the RPA on a reaction (on r2SCAN's orbitals) gives tetragonal Al2H12K3Na2Rb [#115] (reaction: release_H2) an energy required to liberate one H2 molecule at the RPA level of 1.11 eV per molecule.

the RPA on a reaction (on r2SCAN's orbitals) predicts that Sr5CaRu3H18 [I-4m2] has an energy required to liberate one H2 molecule at the RPA level of 1.86 eV per molecule.

the RPA on a reaction (on r2SCAN's orbitals) predicts that hexagonal CaH6Sr2 [#189] (reaction: release_H2) has an energy required to liberate one H2 molecule at the RPA level of 1.92 eV per molecule.

the RPA on a reaction (on r2SCAN's orbitals) gives tetragonal H2Li2Pd [#139] an energy required to liberate one H2 molecule at the RPA level of 0.66 eV per molecule.

the RPA on a reaction (on r2SCAN's orbitals) gives cubic H6K2LiRh [#225] (reaction: release_H2) an energy required to liberate one H2 molecule at the RPA level of 1.03 eV per molecule.

the RPA on a reaction (on r2SCAN's orbitals) predicts that CaY3H6 [R-3m] (reaction: release_H2) has an energy required to liberate one H2 molecule at the RPA level of 2.09 eV per molecule.

the RPA on a reaction (on r2SCAN's orbitals) gives LiMgH3 [R3c] an energy required to liberate one H2 molecule at the RPA level of 0.81 eV per molecule.